Computed values

According to r²SCAN, BaMgHg2Al2 (P-3m1) (cell parameters taken from BaMgAu2Al2) (remark: without LO-TO splitting) has an ω_max(Γ) of 292 cm-1.
At the r²SCAN level, MoRu2Ni (P4/mmm) (remark: without LO-TO splitting) shows an ω_max(Γ) of 222 cm-1.
At the GGA-PBEsol level, Rb2PbI4 (C2/m) (remark: without LO-TO splitting) shows an ω_max(Γ) of 96 cm-1.
At the GGA-PBEsol level, NbMoCN (R3m) (P = 10 GPa) (remark: without LO-TO splitting) shows an ω_max(Γ) of 741 cm-1.
According to PET-OMat-S (machine-learned potential), Hf3Zn2Sn (P4/mmm) (remark: without LO-TO splitting) has an ω_max(Γ) of 176 cm-1.
According to MACE-MPA-0 (machine-learned potential), CaAg3Ga2 (Cmmm) (under biaxial strain of +1% in the (001) plane) (remark: without LO-TO splitting) has an ω_max(Γ) of 178 cm-1.
According to r²SCAN, CdIn2SnN4 (I-42m) (remark: without LO-TO splitting) has an ω_max(Γ) of 635 cm-1.
According to GGA-PBEsol, Lu5YO9 (P31m) (remark: without LO-TO splitting) has an ω_max(Γ) of 583 cm-1.
At the GGA-PBEsol level, TiAgSn (F-43m) (remark: not the ground state; without LO-TO splitting) shows an ω_max(Γ) of 197 cm-1.
According to HSE, L10 VPt (under biaxial strain of +1.5% in the (100) plane) (remark: without LO-TO splitting) has an ω_max(Γ) of 221 cm-1.
At the GGA-PBEsol level, Rh2Ni3 (Immm) (under biaxial strain of -1.5% in the (100) plane) (remark: without LO-TO splitting) shows an ω_max(Γ) of 274 cm-1.
At the HSE level, GaGeP (P3m1) (remark: without LO-TO splitting) shows an ω_max(Γ) of 384 cm-1.